Computed values

Task: estimate the r2SCAN+rVV10 result for phenol adsorbed on hydroxylated monoclinic ZrO2(-111), with 4.5 bridging OH per nm² (molecular adsorbate, areal density 0.75 nm⁻²) (remark: at best metastable, as a reacted form is lower in r2SCAN+rVV10; a bond of the surface opens).
Answer: shortest adsorbate–surface O–Zr distance 2.42 Å, closest H···O hydrogen-bonding contact from adsorbate O-H to the acceptor O 1.50 Å and largest change in O–H bond distance upon adsorption 0.080 Å